InGaZnO<sub>4</sub>:Ce (R3m, 25% substitution on the Ga site, [Ce] = 3.1×10²¹ cm⁻³), ordered uncharged dopants in a crystal with separate gallium and zinc layers, r2SCAN-optimized lattice of the undoped material, spin-orbit effects ignored by HSE06 on r²SCAN geometries (remark: not checked against measurements) => calculated band gap of the pristine host 2.996 eV, calculated gap between occupied and unoccupied bands of the doped supercell at the sampled k-points 0.166 eV
Ge (Fd-3m) with Al on 1.85% of the Ge sites (8.1×10²⁰ cm⁻³), periodic array of neutral dopants, at the undoped r2SCAN lattice, no spin-orbit coupling, conduction band edge taken at L by HSE06 on r²SCAN geometries (remark: not checked against measurements; the band edge that is followed isn't the host's outermost in this method) => calculated band gap of the pristine host 0.752 eV
tin-doped 4H-SiC (P6_3mc) containing 1.0×10²¹ cm⁻³ of substitutional Sn_Si (2.08% of that sublattice), neutral impurity under periodic boundary conditions, hexagonal-layer site surrounded by 4 C, site-symmetry group 3m, cell held at the undoped r2SCAN lattice, without spin-orbit coupling by TASK on r²SCAN geometries (remark: not checked against measurements) => calculated band gap of the pristine host 2.954 eV
O-substituted InAs (F-43m, 3.12% O occupancy on the As site, 5.6×10²⁰ cm⁻³), ordered doping with neutral centers, lattice parameters constrained to undoped r2SCAN+rVV10 values, excluding spin-orbit coupling by HSE06 on r²SCAN geometries (remark: not checked against measurements) => calculated band gap of the pristine host 0.385 eV
Tl-doped Si (Fd-3m, 3.12 at.% substitutional Tl, 1.5×10²¹ cm⁻³), periodically doped with neutral impurities, r2SCAN cell parameters from before doping, excluding SOC by DFT (r2SCAN) (remark: not checked against measurements) => calculated band gap of the pristine host 0.779 eV
Si3Ge (P-4m2) with C on 2.08% of the Si sites (7.5×10²⁰ cm⁻³), ordered alloy, periodic array of neutral dopants, site beside 4 Si, at the undoped r2SCAN lattice, site symmetry -42m, no spin-orbit coupling by HSE06 on r²SCAN geometries (remark: not checked against measurements) => calculated band gap of the pristine host 0.907 eV
ZnO (P63mc) with Ge on 6.25% of the Zn sites (2.6×10²¹ cm⁻³), periodic array of neutral dopants, at the undoped r2SCAN lattice, no spin-orbit coupling by HSE06 on r²SCAN geometries (remark: not checked against measurements) => calculated band gap of the pristine host 2.514 eV, calculated gap between occupied and unoccupied bands of the doped supercell at the sampled k-points 1.885 eV
2H-stacked WSe<sub>2</sub> (P63/mmc) in which vanadium substitutes for 3.12% of the tungsten atoms (impurity density 5.0×10²⁰ cm⁻³), bulk layered structure, periodically repeated neutral impurities, r2SCAN+rVV10 lattice of the pure host, spin-orbit coupling not included by LAK on r²SCAN+rVV10 geometries (remark: not checked against measurements) => calculated band gap of the pristine host 1.201 eV
Ge (Fd-3m) with B on 1.56% of the Ge sites (6.8×10²⁰ cm⁻³), periodic array of neutral dopants, at the undoped r2SCAN lattice, no spin-orbit coupling, conduction band edge taken at L by HSE06 on r²SCAN geometries (remark: not checked against measurements; the band edge that is followed isn't the host's outermost in this method) => calculated band gap of the pristine host 0.734 eV
InGaZnO<sub>4</sub>:W (R3m, 25% substitution on the Zn site, [W] = 3.1×10²¹ cm⁻³), crystal with separate Ga and Zn layers, neutral dopants in a periodic supercell, undoped r2SCAN lattice parameters, C<sub>s</sub> site symmetry, without SOC by HSE06 on r²SCAN geometries (remark: not checked against measurements) => calculated band gap of the pristine host 2.996 eV
β-phase Ga<sub>2</sub>O<sub>3</sub> (C2/m) doped on Ga sites to Mo/(Mo + Ga) = 2.5 at.% (9.5×10²⁰ Mo atoms/cm³), neutral dopants periodically arranged on sites with 6-fold oxygen coordination, undoped lattice constants from r2SCAN, SOC omitted by LAK on r²SCAN geometries (remark: not checked against measurements) => calculated band gap of the pristine host 3.245 eV
F-43m GaAs with [Be_Ga] = 1.4×10²¹ cm⁻³ (6.25% of Ga sites), periodically doped with neutral impurities, r2SCAN cell parameters from before doping, excluding SOC by LAK on r²SCAN geometries (remark: not checked against measurements) => calculated band gap of the pristine host 1.404 eV